DFT results

When K2TlIn (F-43m) is calculated with DFT-PBEsol, the average volume per atom is 31.7 A^3/atom.